Task: estimate the r2SCAN+rVV10 result for the reaction Hf* + F* + C2H6(g) → Hf(C2H5)* + HF(g) at a top Hf atom (originally bonded to 6 F) on amorphous HfF4 (1.39 nm² cell) (remark: not checked against measurements; one site of one small amorphous model).
Answer: reaction energy of the ligand uptake step 2.39 eV

Task: estimate the ωB97M-V//r2SCAN+rVV10 result for the reaction Al* + F* + SiBr4(g) → AlBr* + SiFBr3(g) at a top Al atom (originally bonded to 4 F and 2 O) on amorphous AlOF (a-AlOF) (for a reconstructed variant of the surface, lateral cell area 1.39 nm²) (remark: not checked against measurements; one site of one small amorphous model).
Answer: reaction energy of the ligand uptake step -0.38 eV

Task: estimate the RPBE//r2SCAN+rVV10 result for the reaction Ni* + F* + Hacac(g) → Ni(acac)* + HF(g) at a top Ni atom (originally bonded to 5 F) on NiF2(110) (1.20 nm² cell) (remark: not checked against measurements).
Answer: reaction energy of the ligand uptake step 0.20 eV

Q: What does rev-vdW-DF2//r2SCAN+rVV10 give for the reaction Ni(dmae)* + Cl* + Hdmae(g) → Ni(dmae)2* + HCl(g) (dmae = 2-dimethylaminoethoxide) at a top Ni atom (originally bonded to 5 Cl) on NiCl₂(101̄4) surface (1.44 nm^2 surface supercell) (remark: not checked against measurements)?
A: The reaction energy of the ligand uptake step is -0.21 eV.

Task: estimate the rev-vdW-DF2//r2SCAN+rVV10 result for the reaction ScCl2* + F* + SiCl4(g) → ScCl3* + SiFCl3(g) at a top Sc atom (originally bonded to 5 F) on ScF3(100) at its fivefold site (1.62 nm² cell) (remark: not checked against measurements; a state may be metastable).
Answer: reaction energy of the ligand uptake step -0.03 eV

Q: What does HSE06-D3(BJ)//r2SCAN+rVV10 give for the reaction Hf(NMe2)* + F* + HNMe2(g) → Hf(NMe2)2* + HF(g) at a top Hf atom (originally bonded to 6 F) on HfF4(100) (1.52 nm² cell) (remark: not checked against measurements; a state may be metastable)?
A: The reaction energy of the ligand uptake step is 0.99 eV.

Task: estimate the rev-vdW-DF2//r2SCAN+rVV10 result for the reaction In* + F* + SiBr4(g) → InBr* + SiFBr3(g) at a top In atom (originally bonded to 6 F) on InF₃(011̄2) surface (1.17 nm^2 surface supercell) (remark: not checked against measurements).
Answer: reaction energy of the ligand uptake step -1.02 eV

Q: What does r2SCAN+rVV10 give for the reaction Zn(acac)* + Cl* + Hacac(g) → Zn(acac)2* + HCl(g) at a top Zn atom (originally bonded to 4 Cl) on δ-ZnCl₂ (100) slab (1.82 nm^2 surface supercell) (remark: not checked against measurements)?
A: The reaction energy of the ligand uptake step is 0.59 eV.

Q: What does r2SCAN+rVV10 give for the reaction Si* + F* + CH3OH(g) → Si(OCH3)* + HF(g) at a top Si atom (originally bonded to 3 O and 1 F) on amorphous SiO2 with 4.1 F per nm² (1.45 nm² cell) (remark: not checked against measurements; one patch of a glass that a learned potential made)?
A: The reaction energy of the ligand uptake step is 0.32 eV.

Q: What does rev-vdW-DF2//r2SCAN+rVV10 give for the reaction Ga(tfac)2* + Htfac(g) → Ga(tfac)3* + H* (on O) (tfac = trifluoroacetylacetonate) at a top Ga atom (originally bonded to 3 O) on clean (010) facet of β-Ga₂O₃ (1.37 nm^2 surface supercell) (remark: not checked against measurements; a state may be metastable; crowded by its periodic images; the surface is metastable, as it has a lower form)?
A: The reaction energy of the ligand uptake step is -1.73 eV.

Q: What does r2SCAN+rVV10 give for the reaction Sn* + Hacac(g) → Sn(acac)* + H* (on O) at a top Sn atom (originally bonded to 5 O) on clean rutile SnO₂(110) surface (1.29 nm^2 surface supercell) (remark: not checked against measurements; sensitive to the slab's thickness)?
A: The reaction energy of the ligand uptake step is -3.22 eV.

Task: estimate the ωB97M-V//r2SCAN+rVV10 result for the reaction Zn(CH3)* + F* + Al(CH3)3(g) → Zn(CH3)2* + AlF(CH3)2(g) at the added Zn atom (originally bonded to 5 F) on ZnF₂(110) slab with one more ZnF₂ unit (1.65 nm^2 surface supercell) (remark: not checked against measurements; a state may be metastable).
Answer: reaction energy of the ligand uptake step -0.23 eV

Task: estimate the RPBE//r2SCAN+rVV10 result for the reaction Sr* + F* + Si(CH3)3(OCH3)(g) → Sr(OCH3)* + SiF(CH3)3(g) at a top Sr atom (originally bonded to 7 F) on SrF₂(111) surface (1.29 nm^2 surface supercell) (remark: not checked against measurements).
Answer: reaction energy of the ligand uptake step 0.39 eV

Q: What does RPBE//r2SCAN+rVV10 give for the reaction Hf(OCH3)2* + F* + Si(CH3)3(OCH3)(g) → Hf(OCH3)3* + SiF(CH3)3(g) at a top Hf atom (originally bonded to already come out onto the surface, 6.3 Å from its site, and has 6 F) on fluorinated monoclinic HfO2(-111), with 18.3 F per nm² (in a rebuilt form of the surface, 1.31 nm² cell) (remark: not checked against measurements; includes a rearrangement of the surface; the surface has many rebuilt forms, and lower ones may exist; the surface is metastable, as it has a lower form)?
A: The reaction energy of the ligand uptake step is -0.18 eV.

Task: estimate the HSE06-D3(BJ)//r2SCAN+rVV10 result for the reaction Al* + F* + HCOOH(g) → Al(HCOO)* + HF(g) at the added Al atom (originally bonded to 5 F) on α-AlF3(01-12) with one added AlF3 unit (1.92 nm² cell) (remark: not checked against measurements; a state may be metastable).
Answer: reaction energy of the ligand uptake step -0.24 eV

Q: What does r2SCAN+rVV10 give for the reaction Y* + F* + HCOOH(g) → Y(HCOO)* + HF(g) at a top Y atom (originally bonded to 3 O and 3 F) on fluorinated (111) facet of bixbyite Y₂O₃ carrying 3.1 F per square nanometre (1.94 nm^2 surface supercell) (remark: not checked against measurements; a state may be metastable)?
A: The reaction energy of the ligand uptake step is 0.18 eV.